a-InGaZnO (In:Ga:Zn = 10:1:1), In atom (bonded to 6 O; 2.65 Å from the defect) at two interstitial H from a split H2 (charge 0; as one H on metal and a hydroxyl; the metals nearest to either H are In at 1.9 Å, In at 2.0 Å, In at 2.5 Å, In at 2.6 Å and In at 2.7 Å) by r²SCAN (remark: not checked against measurements; a learned potential made the glass; with the core hole its sign may differ) → initial-state In 1s binding-energy shift (relative to its element's mean in the defect-free film) 0.38 eV, initial-state In 1s binding-energy shift (relative to the same atom without the defect) 0.47 eV
In-Ga-O in the amorphous phase (In:Ga at. ratio 3:1), In atom (with a share of the trapped electrons; neighbours O at 2.09, 2.22, 2.27 and 2.29 Å; nearest metal In at 2.86 Å; 2.52 Å from the defect) at interstitial H (charge -1; as a hydroxyl; nearest metals In at 2.5 Å, In at 2.6 Å, In at 2.8 Å, In at 3.0 Å and In at 3.3 Å) by r²SCAN (remark: not checked against measurements; a learned potential made the glass; it may ionize in a larger cell; metals trap two of the electrons, and in HSE06 such forms are almost never as stable as charge +1; without the cell's charged background, about 0.2 eV higher per unit of positive charge; with the core hole its sign may differ) → initial-state In 1s binding-energy shift (relative to its element's mean in the defect-free film) 0.35 eV, initial-state In 1s binding-energy shift (relative to the same atom without the defect) 0.11 eV
In-Zn-O in the amorphous phase (In:Zn at. ratio 1:2), In atom (bonded to 4 O; to 5 O without the defect; 1.81 Å from the defect) at an O vacancy (charge 0; the missing O was bonded to 2 In and 1 Zn; nearest metals Zn at 1.6 Å, In at 1.7 Å, In at 1.8 Å, In at 3.3 Å and Zn at 3.6 Å) by r²SCAN (remark: not checked against measurements; a learned potential made the glass; with the core hole its sign may differ) → initial-state In 1s binding-energy shift (relative to its element's mean in the defect-free film) 0.67 eV, initial-state In 1s binding-energy shift (relative to the same atom without the defect) 0.65 eV
a-InGaZnO (In:Ga:Zn = 2:3:1), In atom (with a share of the trapped electrons; neighbours O at 2.11, 2.12 and 2.12 Å; nearest metal In at 2.70 Å; 3.25 Å from the defect) at interstitial H (charge -1; as a hydroxyl; nearest metals Ga at 2.4 Å, Ga at 2.5 Å, In at 2.6 Å, Ga at 2.8 Å and In at 3.2 Å) by r²SCAN (remark: not checked against measurements; a learned potential made the glass; the structure isn't a minimum in HSE06; metals trap two of the electrons, and in HSE06 such forms are almost never as stable as charge +1; without the cell's charged background, about 0.2 eV higher per unit of positive charge; with the core hole its sign may differ) → initial-state In 1s binding-energy shift (relative to its element's mean in the defect-free film) 0.28 eV, initial-state In 1s binding-energy shift (relative to the same atom without the defect) -0.14 eV
amorphous In-Ga oxide (In:Ga = 2:1), In atom (with a share of the trapped electrons; neighbours O at 2.15, 2.26 and 2.31 Å; nearest metal Ga at 2.86 Å; 1.5 Å from the defect) at an O vacancy (charge 0; the missing O was bonded to 1 In and 2 Ga; nearest metals In at 1.5 Å, Ga at 1.9 Å, In at 3.2 Å, Ga at 3.2 Å and Ga at 3.4 Å) by r²SCAN (remark: not checked against measurements; a learned potential made the glass; includes a lasting rearrangement of the glass; with the core hole its sign may differ) → initial-state In 1s binding-energy shift (relative to its element's mean in the defect-free film) 0.42 eV, initial-state In 1s binding-energy shift (relative to the same atom without the defect) 0.04 eV
In-Zn-O in the amorphous phase (In:Zn at. ratio 5:1), In atom (bonded to 5 O; 3.01 Å from the defect) at interstitial H (charge +1; as a hydroxyl; nearest metals Zn at 2.5 Å, In at 2.6 Å, In at 2.6 Å, In at 3.0 Å and Zn at 3.2 Å) by r²SCAN (remark: not checked against measurements; a learned potential made the glass; without the cell's charged background, about 0.2 eV higher per unit of positive charge; with the core hole its sign may differ) → initial-state In 1s binding-energy shift (relative to its element's mean in the defect-free film) -0.08 eV, initial-state In 1s binding-energy shift (relative to the same atom without the defect) 0.09 eV
a-InGaZnO (In:Ga:Zn = 4:1:1), In atom (neighbours O at 2.05, 2.07, 2.16, 2.19 and 2.29 Å; nearest metal In at 3.16 Å; 1.97 Å from the defect) at an O vacancy (charge +2; the missing O was bonded to 4 In; nearest metals In at 2.0 Å, In at 2.3 Å, In at 2.5 Å, In at 2.6 Å and In at 3.1 Å) by r²SCAN (remark: not checked against measurements; a learned potential made the glass; includes a lasting rearrangement of the glass; without the cell's charged background, about 0.2 eV higher per unit of positive charge; with the core hole its sign may differ) → initial-state In 1s binding-energy shift (relative to its element's mean in the defect-free film) 0.36 eV, initial-state In 1s binding-energy shift (relative to the same atom without the defect) 0.50 eV
a-InGaZnO (In:Ga:Zn = 3:1:1), In atom (bonded to 5 O; to 6 O without the defect; 2.41 Å from the defect) at an O vacancy holding one H (charge +1; as H on metal; the missing O was bonded to 3 In and 1 Zn; nearest metals In at 2.1 Å, In at 2.2 Å, Zn at 2.2 Å, In at 2.4 Å and Ga at 2.9 Å) by r²SCAN (remark: not checked against measurements; a learned potential made the glass; without the cell's charged background, about 0.2 eV higher per unit of positive charge; with the core hole its sign may differ) → initial-state In 1s binding-energy shift (relative to its element's mean in the defect-free film) 0.37 eV, initial-state In 1s binding-energy shift (relative to the same atom without the defect) 0.48 eV